Simulation summary

## amorphous oxide of Ga and Zn in the atomic ratio 2:1, Ga atom (with a share of the trapped electrons; neighbours O at 1.86, 1.91, 2.05 and 2.08 Å; nearest metal Zn at 2.35 Å; 1.82 Å from the defect) at an O vacancy (charge 0; the missing O was bonded to 1 Ga and 2 Zn; nearest metals Zn at 1.3 Å, Ga at 1.8 Å, Zn at 2.8 Å, Ga at 3.0 Å and Zn at 3.1 Å)
LAK on r²SCAN geometries results
remark: such values missed their lab check; a learned potential made the glass; includes a lasting rearrangement of the glass; the sign means little, as η is near 1
⁷¹Ga quadrupolar coupling constant C_Q: -16.3 MHz
EFG asymmetry parameter η: 0.90

## amorphous oxide with a metal composition of In:Ga:Zn = 2:1:1, Ga atom (bonded to 4 O; 3.08 Å from the defect) at interstitial H (charge +1; as a hydroxyl; nearest metals In at 2.6 Å, In at 2.8 Å, In at 2.8 Å, In at 3.0 Å and Ga at 3.1 Å)
LAK on r²SCAN geometries results
remark: such values missed their lab check; a learned potential made the glass
⁷¹Ga quadrupolar coupling constant C_Q: 20.6 MHz

## amorphous oxide with a metal composition of In:Ga:Zn = 1:4:1, Ga atom (bonded to 4 O at 1.80 to 1.94 Å), defect-free, quenched sample 2
DFT (r2SCAN) results
remark: such values missed their lab check; a learned potential made the glass; the sign means little, as η is near 1
⁷¹Ga quadrupolar coupling constant C_Q: 22.8 MHz
EFG asymmetry parameter η: 0.92

## amorphous phase of InGaZnO4 (3 K/ps quench), Ga atom (bonded to 4 O at 1.80 to 1.89 Å), defect-free, quenched sample 2
HSE06 on r²SCAN geometries results
remark: such values missed their lab check; a learned potential made the glass
⁷¹Ga quadrupolar coupling constant C_Q: 19.8 MHz

## amorphous oxide with a metal composition of In:Ga:Zn = 1:1:2, Ga atom (bonded to 4 O; 3.57 Å from the defect) at an O vacancy holding one H (charge -1; as H on metal; the missing O was bonded to 2 Ga and 1 Zn; nearest metals In at 1.8 Å, Zn at 2.1 Å, Ga at 2.7 Å, In at 3.0 Å and Ga at 3.1 Å)
LAK on r²SCAN geometries results
remark: such values missed their lab check; a learned potential made the glass; it may ionize in a larger cell; metals trap two of the electrons, and in HSE06 such forms are almost never as stable as charge +1
⁷¹Ga quadrupolar coupling constant C_Q: 20.7 MHz

## amorphous In-Ga-Zn oxide (In:Ga:Zn = 2:1:2), Ga atom (neighbours O at 1.86, 1.89 and 1.90 Å; H at 1.60 Å; nearest metal Ga at 2.99 Å; 1.6 Å from the defect) at interstitial H (charge -1; as H on metal; nearest metals Ga at 1.6 Å, Ga at 2.1 Å, Zn at 2.9 Å, Ga at 3.2 Å and Ga at 3.2 Å)
DFT (r2SCAN) results
remark: such values missed their lab check; a learned potential made the glass; usually not the lowest form at this charge
⁷¹Ga quadrupolar coupling constant C_Q: -10.2 MHz
EFG asymmetry parameter η: 0.59

## amorphous oxide of Ga and Zn in the atomic ratio 1:1, Ga atom (bonded to 4 O; 3.16 Å from the defect) at an O vacancy (charge +2; the missing O was bonded to 2 Ga and 1 Zn; nearest metals Ga at 1.9 Å, Ga at 2.0 Å, Zn at 2.2 Å, Zn at 3.1 Å and Ga at 3.2 Å)
DFT (r2SCAN) results
remark: such values missed their lab check; a learned potential made the glass
⁷¹Ga quadrupolar coupling constant C_Q: -14.0 MHz
EFG asymmetry parameter η: 0.67

## amorphous oxide of In and Ga in the atomic ratio 2:1, Ga atom (bonded to 4 O; 3.25 Å from the defect) at interstitial H (charge -1; as a hydroxyl; nearest metals Ga at 2.4 Å, In at 2.7 Å, In at 2.8 Å, In at 2.8 Å and In at 3.2 Å)
DFT (r2SCAN) results
remark: such values missed their lab check; a learned potential made the glass; it may ionize in a larger cell; metals trap two of the electrons, and in HSE06 such forms are almost never as stable as charge +1
⁷¹Ga quadrupolar coupling constant C_Q: 18.6 MHz
EFG asymmetry parameter η: 0.88

## amorphous In-Ga oxide (In:Ga = 1:5), Ga atom (bonded to 4 O; 3.99 Å from the defect) at an O vacancy holding one H (charge +1; as H on metal; the missing O was bonded to 3 Ga; nearest metals Ga at 1.8 Å, Ga at 2.2 Å, Ga at 2.3 Å, Ga at 2.8 Å and Ga at 3.4 Å)
DFT (r2SCAN) results
remark: such values missed their lab check; a learned potential made the glass
⁷¹Ga quadrupolar coupling constant C_Q: -12.7 MHz
EFG asymmetry parameter η: 0.62

## amorphous Ga2O3, Ga atom (bonded to 5 O at 1.87 to 1.99 Å), defect-free, quenched sample 2
HSE06 on r²SCAN geometries results
remark: such values missed their lab check; a learned potential made the glass
⁷¹Ga quadrupolar coupling constant C_Q: -7.8 MHz

## amorphous oxide of Ga and Zn in the atomic ratio 1:2, Ga atom (bonded to 4 O at 1.80 to 1.90 Å) (the lower in coupling of 2 such), defect-free, quenched sample 1
DFT (r2SCAN) results
remark: such values missed their lab check; a learned potential made the glass
⁷¹Ga quadrupolar coupling constant C_Q: 15.1 MHz
EFG asymmetry parameter η: 0.50

## amorphous oxide with a metal composition of In:Ga:Zn = 1:3:2, Ga atom (bonded to 4 O; 3.59 Å from the defect) at interstitial H (charge +1; as a hydroxyl; nearest metals Zn at 2.2 Å, Zn at 2.4 Å, Ga at 2.4 Å, Zn at 2.5 Å and Zn at 2.5 Å)
LAK on r²SCAN geometries results
remark: such values missed their lab check; a learned potential made the glass
⁷¹Ga quadrupolar coupling constant C_Q: -13.3 MHz